Computed values

Q: What does r²SCAN give for the inner-shell 3d electrons of Rh atoms in cubic Laves phase Rh2Sr (reference: rhodium, in space group 225)?
A: The binding energy from the Fermi level is 306.21 eV, the binding energy shift is -0.99 eV, the initial state part of the shift is -1.05 eV and the screening part of the shift is 0.06 eV.

Task: estimate the HSE06 result for the inner-shell 3d5/2 electrons of Sr atoms in MoSr2O4 (Immm, no. 71) (remark: The crystal has few states at the Fermi level, so the lifted electron may raise that level in the supercell, and the energy with it. In r2SCAN such crystals' lines lay up to 0.8 eV above those with the electron taken out).
Answer: binding energy from the Fermi level 132.40 eV

Task: estimate the HSE06 result for the inner-shell 4f7/2 electrons of Ta atoms in tantalum arsenide (TaAs) (I41md, no. 109) (remark: The crystal has few states at the Fermi level, so the lifted electron may raise that level in the supercell, and the energy with it. In r2SCAN such crystals' lines lay up to 0.8 eV above those with the electron taken out).
Answer: binding energy from the Fermi level 23.02 eV

Task: estimate the HSE06 result for the inner-shell 3d5/2 electrons of Ag atoms in AlAgSc (P-6m2, no. 187).
Answer: binding energy from the Fermi level 366.76 eV

Q: What does r²SCAN give for the inner-shell 2p electrons of S atoms in VBaSe2S (Amm2, no. 38) (reference: 2H-TaS2, in space group 194)?
A: The binding energy from the Fermi level is 160.27 eV, the binding energy shift is -0.54 eV, the initial state part of the shift is -0.20 eV and the screening part of the shift is -0.34 eV.

Task: estimate the HSE06 result for the inner-shell 3d5/2 electrons of Sr atoms in Nb5Sr2O9 (P4/mmm, no. 123).
Answer: binding energy from the Fermi level 134.19 eV

Q: What does HSE06 give for the Rh 3d5/2 core level of SrRh2P2 (I4/mmm)?
A: The binding energy from the Fermi level is 306.11 eV.

Q: What does r²SCAN give for the Sb 3d core level of Cu3SbS4 (Pmn21) (reference: antimony, in space group 166)?
A: The binding energy from the Fermi level is 529.44 eV, the binding energy shift is 1.24 eV, the initial state part of the shift is 1.15 eV and the screening part of the shift is 0.09 eV.

Task: estimate the r²SCAN result for the inner-shell 3d electrons of Se atoms in MoSb2Se (P21/c, no. 14) (reference: 2H-NbSe2, in space group 194).
Answer: binding energy from the Fermi level 54.41 eV, binding energy shift 1.31 eV, initial state part of the shift 1.17 eV and screening part of the shift 0.14 eV

Q: What does r²SCAN give for the inner-shell 2p electrons of Al atoms in AlGa3Ca (I4mm, no. 107) (reference: aluminium, in space group 225)?
A: The binding energy from the Fermi level is 72.36 eV, the binding energy shift is -0.34 eV, the initial state part of the shift is -0.31 eV and the screening part of the shift is -0.03 eV.

Q: What does HSE06 give for the inner-shell 4f7/2 electrons of Pt atoms in PtCa2Ge3 (P6/mmm, no. 191)?
A: The binding energy from the Fermi level is 70.49 eV.

Q: What does r²SCAN give for the inner-shell 2p electrons of Zn atoms in Zn5Rh4Mn (C2/m, no. 12) (reference: zinc, in space group 194)?
A: The binding energy from the Fermi level is 1021.11 eV, the binding energy shift is -0.69 eV, the initial state part of the shift is -0.80 eV and the screening part of the shift is 0.11 eV.

Task: estimate the r²SCAN result for the inner-shell 3d electrons of Zr atoms in Zr5Te6 (P-3m1, no. 164) (reference: zirconium, in space group 194).
Answer: binding energy from the Fermi level 179.47 eV, binding energy shift 0.67 eV, initial state part of the shift 0.88 eV and screening part of the shift -0.21 eV

Task: estimate the r²SCAN result for the inner-shell 3d electrons of Sn atoms in stannite-type copper cadmium tin selenide (reference: white tin, in space group 141).
Answer: binding energy from the Fermi level 486.33 eV, binding energy shift 1.43 eV, initial state part of the shift 0.80 eV and screening part of the shift 0.63 eV

Task: estimate the r²SCAN result for the inner-shell 2p electrons of Ga atoms in GaPd (P213, no. 198) (reference: gallium, in space group 64).
Answer: binding energy from the Fermi level 1116.37 eV, binding energy shift -0.03 eV, initial state part of the shift -0.24 eV and screening part of the shift 0.21 eV

Task: estimate the HSE06 result for the inner-shell 2p3/2 electrons of Zn atoms in ZnPtSc (Cmcm, no. 63).
Answer: binding energy from the Fermi level 1018.61 eV

Task: estimate the r²SCAN result for the inner-shell 1s electrons of O atoms in cubic VSrO3 (Pm-3m, no. 221) (reference: IrO2, in space group 136).
Answer: binding energy from the Fermi level 529.16 eV, binding energy shift -0.84 eV, initial state part of the shift -1.18 eV and screening part of the shift 0.33 eV

Q: What does HSE06 give for the inner-shell 3d5/2 electrons of Mo atoms in Chevrel-phase Mo3S4?
A: The binding energy from the Fermi level is 226.63 eV.

Task: estimate the r²SCAN result for the Ba 3d core level of antiperovskite Ba3SnO (Pm-3m) (reference: barium, in space group 229).
Answer: binding energy from the Fermi level 780.22 eV, binding energy shift -0.28 eV, initial state part of the shift -0.72 eV and screening part of the shift 0.44 eV

Q: What does HSE06 give for the inner-shell 2p3/2 electrons of Ga atoms in gallium (Ga) (Cmce, no. 64)?
A: The binding energy from the Fermi level is 1113.71 eV.

Q: What does r²SCAN give for the inner-shell 1s electrons of C atoms in orthorhombic dimolybdenum carbide (reference: graphite, in space group 194)?
A: The binding energy from the Fermi level is 283.26 eV, the binding energy shift is -1.14 eV, the initial state part of the shift is 0.02 eV and the screening part of the shift is -1.16 eV.

Task: estimate the r²SCAN result for the inner-shell 1s electrons of C atoms in Ti4C3N (Pm-3m, no. 221) (reference: graphite, in space group 194).
Answer: binding energy from the Fermi level 281.71 eV, binding energy shift -2.69 eV, initial state part of the shift -1.32 eV and screening part of the shift -1.38 eV

Q: What does r²SCAN give for the inner-shell 2p electrons of Ni atoms in Pd3NiSi4 (P21/m, no. 11) (reference: NiAl, in space group 221)?
A: The binding energy from the Fermi level is 853.35 eV, the binding energy shift is 0.55 eV, the initial state part of the shift is 0.60 eV and the screening part of the shift is -0.06 eV.

Task: estimate the HSE06 result for the inner-shell 2p3/2 electrons of Si atoms in Cu2ScSi2 (I4/mmm, no. 139).
Answer: binding energy from the Fermi level 99.02 eV